* calcite-type vanadium(III) borate: r²SCAN+U bulk over shear modulus 2.12, longitudinal sound speed 9.07 km/s, transverse sound speed 4.88 km/s, mean sound speed 5.45 km/s, Debye temperature 780 K, minimum lattice thermal conductivity 2.4 W/(m K)
* bis(methylammonium) hexafluorosilicate in C2/c: r²SCAN+rVV10 electron mass (at 4° from [101]) 0.70 m_e, electron mass (along b) 1.1 m_e, electron mass (along [10−1]) 1.5 m_e